With r2SCAN+rVV10, we obtain for the reaction GeCl3* → GeCl2* + Cl* (decomposition of an adsorbed fragment; the group's Cl moves to a surface Si atom that is two bonds from its site, and its Ge atom bonds to a surface Ge atom that is two bonds from its site) at the two atoms of one dimer (Si-GeCl3 and Si-Cl) on otherwise clean pseudomorphic Si0.5Ge0.5(001)-2×1 on Si (−2.0% in-plane strain) (2.36 nm² simulation cell) (remark: one random arrangement of the alloy; the reference surface relaxed to a lower form; the surface rearranged as it relaxed) a Cl-Si distance at the transition state (a bond that the reaction forms) of 2.11 Å, a Ge-Ge distance at the transition state (a bond that the reaction forms) of 3.89 Å, a Ge-Cl distance at the transition state (a bond that the reaction breaks) of 3.77 Å and a lower bound on the transition state's imaginary frequency of 75 cm-1.